Computed values

- zinc-blende InP in F-43m, cubic, Rh-on-In substitution, total spin moment of 1 μB in the +1 charge state and 2 μB in the 0 charge state: DD-r2SCAN (remark: the spin is unsure; such values missed their lab check) relaxation energy (charge +1, from the geometry of charge 0) 0.16 eV, Huang Rhys factor (charge +1, from the geometry of charge 0) 10, effective phonon energy (charge +1, along the +1/0 configuration coordinate) 14 meV, relaxation energy (charge 0, from the geometry of charge +1) 0.18 eV, Huang Rhys factor (charge 0, from the geometry of charge +1) 11, effective phonon energy (charge 0, along the +1/0 configuration coordinate) 15 meV
- monoclinic ZrO2 in P21/c, monoclinic, C-on-O substitution, at the O site with 4 Zr neighbors (average distance 2.21 Å), spin moment 0 μB in the 0 charge state and 1 μB in the -1 charge state, with the 0 charge state in a metastable structure: HISS (remark: one charge is never the lowest (negative U); a lower electronic state was found; such values missed their lab check) relaxation energy (charge 0, from the geometry of charge -1) 1.66 eV
- α-Al2O3, pair made of a C-on-O substitution and a H interstitial defect, total spin moment of 1 μB in the -2 charge state and 0 μB in the -3 charge state: HISS (remark: one charge is never the lowest (negative U); the pair isn't bound at some charges; such values missed their lab check) relaxation energy (charge -2, from the geometry of charge -3) 2.35 eV, Huang Rhys factor (charge -2, from the geometry of charge -3) 41, effective phonon energy (charge -2, along the -2/-3 configuration coordinate) 52 meV, relaxation energy (charge -3, from the geometry of charge -2) 2.64 eV, Huang Rhys factor (charge -3, from the geometry of charge -2) 47, effective phonon energy (charge -3, along the -2/-3 configuration coordinate) 51 meV
- diamond-cubic Ge in Fd-3m, K on Ge's site: r2SCAN with HSE06 band edges (remark: an unsure finite-size correction; a charge may not be stable; not converged with the cell's size; unreliable, as a larger cell changes the relaxation energy greatly; this method missed its lab check on levels) relaxation energy (hole capture at charge -2) 0.18 eV
- 2H-AlN, pair made of a Ga-on-Al substitution and a N vacancy, N↑ − N↓ equivalent to 0 μB at q = -1 and 1 μB at q = -2, higher-lying local minimum at q = -1: HISS (remark: a lower electronic state was found; such values missed their lab check) relaxation energy (charge -1, from the geometry of charge -2) 0.90 eV, Huang Rhys factor (charge -1, from the geometry of charge -2) 25, effective phonon energy (charge -1, along the -1/-2 configuration coordinate) 30 meV, relaxation energy (charge -2, from the geometry of charge -1) 1.00 eV, Huang Rhys factor (charge -2, from the geometry of charge -1) 24, effective phonon energy (charge -2, along the -1/-2 configuration coordinate) 36 meV
- beta-Ga2O3 in C2/m, Hf on Ga's site next to a vacancy of O, on the Ga site with 6 O neighbours at a mean 2.00 Å and the O site with 4 Ga neighbours at a mean 2.01 Å, net spin 1 μB at charge +2 and 0 μB at charge +1, in a metastable form at charge +2 and +1: HISS (remark: one charge is never the lowest (negative U); the pair isn't bound at some charges; such values missed their lab check) relaxation energy (charge +2, from the geometry of charge +1) 1.35 eV, Huang Rhys factor (charge +2, from the geometry of charge +1) 49, effective phonon energy (charge +2, along the +2/+1 configuration coordinate) 23 meV, relaxation energy (charge +1, from the geometry of charge +2) 1.37 eV, Huang Rhys factor (charge +1, from the geometry of charge +2) 43, effective phonon energy (charge +1, along the +2/+1 configuration coordinate) 27 meV
- C-type Y2O3, Zn-on-Y substitution, Y site surrounded by 6 O atoms averaging 2.28 Å away, m_tot(q = +1) = 2 μB, m_tot(q = 0) = 1 μB: DD-r2SCAN (remark: the same atoms are lower as another defect; such values missed their lab check) relaxation energy (charge +1, from the geometry of charge 0) 1.20 eV, Huang Rhys factor (charge +1, from the geometry of charge 0) 33, effective phonon energy (charge +1, along the +1/0 configuration coordinate) 31 meV, relaxation energy (charge 0, from the geometry of charge +1) 1.35 eV, Huang Rhys factor (charge 0, from the geometry of charge +1) 36, effective phonon energy (charge 0, along the +1/0 configuration coordinate) 33 meV
- 3C-SiC in F-43m, cubic, Mg-on-Si substitution, total spin moment of 1 μB in the -1 charge state and 0 μB in the -2 charge state: HSE06 (remark: such values missed their lab check) relaxation energy (charge -1, from the geometry of charge -2) 0.37 eV, Huang Rhys factor (charge -1, from the geometry of charge -2) 5.2, effective phonon energy (charge -1, along the -1/-2 configuration coordinate) 62 meV, relaxation energy (charge -2, from the geometry of charge -1) 0.43 eV, Huang Rhys factor (charge -2, from the geometry of charge -1) 5.7, effective phonon energy (charge -2, along the -1/-2 configuration coordinate) 70 meV
- monoclinic HfO2 in P21/c, vacancy of O next to a vacancy of O, on the O site with 4 Hf neighbours at a mean 2.20 Å and the O site with 3 Hf neighbours at a mean 2.08 Å, net spin 1 μB at charge +1 and 0 μB at charge 0: HSE06 (remark: such values missed their lab check) relaxation energy (charge +1, from the geometry of charge 0) 0.79 eV, Huang Rhys factor (charge +1, from the geometry of charge 0) 26, effective phonon energy (charge +1, along the +1/0 configuration coordinate) 22 meV, relaxation energy (charge 0, from the geometry of charge +1) 0.76 eV, Huang Rhys factor (charge 0, from the geometry of charge +1) 26, effective phonon energy (charge 0, along the +1/0 configuration coordinate) 21 meV
- ordered Hf0.5Zr0.5O2 in Pc, monoclinic, C-on-O substitution, before capture: O site, 2 Hf + 2 Zr at d̄ = 2.19 Å, after capturing an electron: O site, 2 Hf + 2 Zr at d̄ = 2.19 Å, M = 0 μB (q = +4), 1 μB (q = +3), metastable at q = +3: HSE06 (remark: it has rearranged away from the named sites; from an extrapolated curve; such values missed their lab check) relaxation energy (charge +3, from the geometry of charge +4) 1.15 eV, Huang Rhys factor (charge +3, from the geometry of charge +4) 45
- ZrSiO4 in I41/amd, tetragonal, N-on-O substitution, total spin moment of 0 μB in the +1 charge state and 1 μB in the 0 charge state: DD-r2SCAN (remark: one charge is never the lowest (negative U); the same atoms are lower as another defect; a lower electronic state was found; such values missed their lab check) relaxation energy (charge +1, from the geometry of charge 0) 2.24 eV, relaxation energy (charge 0, from the geometry of charge +1) 5.02 eV
- α-quartz SiO2 in P3221, B on Si's site next to P on Si's site, net spin 0 μB at charge 0 and 1 μB at charge -1, in a metastable form at charge 0: HSE06 (remark: one charge is never the lowest (negative U); such values missed their lab check) relaxation energy (charge 0, from the geometry of charge -1) 3.68 eV, Huang Rhys factor (charge 0, from the geometry of charge -1) 84, effective phonon energy (charge 0, along the 0/-1 configuration coordinate) 41 meV, effective phonon energy (charge -1, along the 0/-1 configuration coordinate) 43 meV, emission width at 0 K (hole capture at charge -1) 0.85 eV
- Si2N2O in Cmc21, Ni on Si's site, net spin 3 μB at charge -1 and 2 μB at charge -2: HISS (remark: such values missed their lab check) relaxation energy (charge -1, from the geometry of charge -2) 0.95 eV, Huang Rhys factor (charge -1, from the geometry of charge -2) 17, effective phonon energy (charge -1, along the -1/-2 configuration coordinate) 45 meV, relaxation energy (charge -2, from the geometry of charge -1) 0.94 eV, Huang Rhys factor (charge -2, from the geometry of charge -1) 18, effective phonon energy (charge -2, along the -1/-2 configuration coordinate) 44 meV
- hexagonal La2O3 in P-3m1, Ni on La's site, net spin 6 μB at charge +3 and 5 μB at charge +2: DD-r2SCAN (remark: the same atoms are lower as another defect; the spin is unsure; such values missed their lab check) relaxation energy (charge +3, from the geometry of charge +2) 1.02 eV, Huang Rhys factor (charge +3, from the geometry of charge +2) 36, effective phonon energy (charge +3, along the +3/+2 configuration coordinate) 23 meV, relaxation energy (charge +2, from the geometry of charge +3) 1.15 eV, Huang Rhys factor (charge +2, from the geometry of charge +3) 38, effective phonon energy (charge +2, along the +3/+2 configuration coordinate) 25 meV
- zinc-blende ZnS, Ni-on-Zn substitution, total spin moment of 2 μB in the 0 charge state and 1 μB in the -1 charge state: HISS (remark: such values missed their lab check) relaxation energy (charge 0, from the geometry of charge -1) 0.27 eV, Huang Rhys factor (charge 0, from the geometry of charge -1) 10, effective phonon energy (charge 0, along the 0/-1 configuration coordinate) 22 meV, relaxation energy (charge -1, from the geometry of charge 0) 0.27 eV, Huang Rhys factor (charge -1, from the geometry of charge 0) 10, effective phonon energy (charge -1, along the 0/-1 configuration coordinate) 23 meV
- cubic In2O3, pair made of a N-on-O substitution and a H interstitial defect, N↑ − N↓ equivalent to 1 μB at q = +1 and 0 μB at q = 0, higher-lying local minimum at q = 0: DD-r2SCAN (remark: one charge is never the lowest (negative U); such values missed their lab check) relaxation energy (charge +1, from the geometry of charge 0) 1.06 eV, Huang Rhys factor (charge +1, from the geometry of charge 0) 32, effective phonon energy (charge +1, along the +1/0 configuration coordinate) 29 meV, relaxation energy (charge 0, from the geometry of charge +1) 1.22 eV, Huang Rhys factor (charge 0, from the geometry of charge +1) 30, effective phonon energy (charge 0, along the +1/0 configuration coordinate) 37 meV
- wurtzite ZnO, Fe-on-Zn substitution, total spin moment of 5 μB in the +1 charge state and 4 μB in the 0 charge state: HSE06 (remark: such values missed their lab check) relaxation energy (charge +1, from the geometry of charge 0) 0.95 eV, Huang Rhys factor (charge +1, from the geometry of charge 0) 16, effective phonon energy (charge +1, along the +1/0 configuration coordinate) 59 meV, effective phonon energy (charge 0, along the +1/0 configuration coordinate) 53 meV, emission width at 0 K (hole capture at charge 0) 0.55 eV
- wurtzite GaN in P63mc, B on Ga's site next to Be on Ga's site, net spin 1 μB at charge 0 and 0 μB at charge -1: r²SCAN (remark: the pair isn't bound at some charges; from an extrapolated curve; such values missed their lab check) relaxation energy (charge 0, from the geometry of charge -1) 0.81 eV, Huang Rhys factor (charge 0, from the geometry of charge -1) 19
- BN in F-43m, Si on B's site, net spin 0 μB at charge +1 and 1 μB at charge 0: DD-r2SCAN (remark: one charge is never the lowest (negative U); such values missed their lab check) relaxation energy (charge +1, from the geometry of charge 0) 0.92 eV, Huang Rhys factor (charge +1, from the geometry of charge 0) 9.9, effective phonon energy (charge +1, along the +1/0 configuration coordinate) 85 meV, effective phonon energy (charge 0, along the +1/0 configuration coordinate) 55 meV, emission width at 0 K (hole capture at charge 0) 0.82 eV
- beta-Si3N4, pair made of a C-on-Si substitution and a Ti-on-Si substitution, N↑ − N↓ equivalent to 1 μB at q = -1 and 0 μB at q = -2, higher-lying local minimum at q = -1: DD-r2SCAN (remark: the spin is unsure; a lower electronic state was found; such values missed their lab check) relaxation energy (charge -1, from the geometry of charge -2) 1.42 eV, Huang Rhys factor (charge -1, from the geometry of charge -2) 29, effective phonon energy (charge -1, along the -1/-2 configuration coordinate) 45 meV, relaxation energy (charge -2, from the geometry of charge -1) 1.40 eV, Huang Rhys factor (charge -2, from the geometry of charge -1) 20, effective phonon energy (charge -2, along the -1/-2 configuration coordinate) 66 meV
- rutile SnO2, C-on-O substitution, N↑ − N↓ equivalent to 0 μB at q = +4 and 1 μB at q = +3, higher-lying local minimum at q = +3: DD-r2SCAN (remark: it has rearranged away from the named sites; one charge is never the lowest (negative U); the same atoms are lower as another defect; an unsure charge correction; such values missed their lab check) relaxation energy (charge +4, from the geometry of charge +3) 1.13 eV, Huang Rhys factor (charge +4, from the geometry of charge +3) 37, effective phonon energy (charge +4, along the +4/+3 configuration coordinate) 26 meV, effective phonon energy (charge +3, along the +4/+3 configuration coordinate) 24 meV, emission width at 0 K (hole capture at charge +3) 0.50 eV
- diamond (C), Cd at a substitutional site, total spin moment of 2 μB in the 0 charge state and 1 μB in the -1 charge state: HSE06 (remark: such values missed their lab check) relaxation energy (charge 0, from the geometry of charge -1) 0.12 eV, Huang Rhys factor (charge 0, from the geometry of charge -1) 2.4, effective phonon energy (charge 0, along the 0/-1 configuration coordinate) 49 meV, relaxation energy (charge -1, from the geometry of charge 0) 0.12 eV, Huang Rhys factor (charge -1, from the geometry of charge 0) 2.3, effective phonon energy (charge -1, along the 0/-1 configuration coordinate) 51 meV
- MgO in Fm-3m, Hf on Mg's site, net spin 1 μB at charge +1 and 2 μB at charge 0: DD-r2SCAN (remark: such values missed their lab check) relaxation energy (charge +1, from the geometry of charge 0) 1.32 eV, Huang Rhys factor (charge +1, from the geometry of charge 0) 18, effective phonon energy (charge +1, along the +1/0 configuration coordinate) 67 meV, relaxation energy (charge 0, from the geometry of charge +1) 1.32 eV, Huang Rhys factor (charge 0, from the geometry of charge +1) 18, effective phonon energy (charge 0, along the +1/0 configuration coordinate) 67 meV
- rhombohedral perovskite AlLaO3, Al vacancy, total spin moment of 3 μB in the +2 charge state and 2 μB in the +1 charge state: r²SCAN (remark: the same atoms are lower as another defect; the spin is unsure; from an extrapolated curve; such values missed their lab check) relaxation energy (charge +2, from the geometry of charge +1) 0.58 eV, Huang Rhys factor (charge +2, from the geometry of charge +1) 19
- diamond cubic Si in Fd-3m, cubic, pair made of Al at a substitutional site and a Ni interstitial defect, total spin moment of 1 μB in the 0 charge state and 0 μB in the -1 charge state: HISS (remark: such values missed their lab check) relaxation energy (charge 0, from the geometry of charge -1) 0.13 eV, Huang Rhys factor (charge 0, from the geometry of charge -1) 8.3, effective phonon energy (charge 0, along the 0/-1 configuration coordinate) 16 meV, relaxation energy (charge -1, from the geometry of charge 0) 0.13 eV, Huang Rhys factor (charge -1, from the geometry of charge 0) 8.0, effective phonon energy (charge -1, along the 0/-1 configuration coordinate) 16 meV
- cuprite (Cu2O), H interstitial defect, N↑ − N↓ equivalent to 1 μB at q = 0 and 0 μB at q = -1, higher-lying local minimum at q = -1: r²SCAN (remark: one charge would lose its carrier to a band; such values missed their lab check) relaxation energy (charge 0, from the geometry of charge -1) 0.07 eV, Huang Rhys factor (charge 0, from the geometry of charge -1) 3.5, effective phonon energy (charge 0, along the 0/-1 configuration coordinate) 13 meV, relaxation energy (charge -1, from the geometry of charge 0) 0.07 eV, Huang Rhys factor (charge -1, from the geometry of charge 0) 3.3, effective phonon energy (charge -1, along the 0/-1 configuration coordinate) 12 meV
- ZnGaInO4 in P2/m, monoclinic, pair made of a Hf-on-In substitution and an O interstitial, cation-ordered structure, In site coordinated by 6 O, average distance 2.19 Å, total magnetic moment 1 μB for q = 0 and 0 μB for q = -1: DD-r2SCAN (remark: one charge is never the lowest (negative U); such values missed their lab check) relaxation energy (charge 0, from the geometry of charge -1) 1.46 eV, Huang Rhys factor (charge 0, from the geometry of charge -1) 41, effective phonon energy (charge 0, along the 0/-1 configuration coordinate) 32 meV, relaxation energy (charge -1, from the geometry of charge 0) 1.79 eV, Huang Rhys factor (charge -1, from the geometry of charge 0) 54, effective phonon energy (charge -1, along the 0/-1 configuration coordinate) 31 meV
- zinc-blende AlAs in F-43m, cubic, Al vacancy, total spin moment of 3 μB in the 0 charge state and 2 μB in the -1 charge state: DD-r2SCAN (remark: the spin is unsure; such values missed their lab check) relaxation energy (charge 0, from the geometry of charge -1) 0.26 eV, Huang Rhys factor (charge 0, from the geometry of charge -1) 21, effective phonon energy (charge 0, along the 0/-1 configuration coordinate) 11 meV, relaxation energy (charge -1, from the geometry of charge 0) 0.33 eV, Huang Rhys factor (charge -1, from the geometry of charge 0) 22, effective phonon energy (charge -1, along the 0/-1 configuration coordinate) 14 meV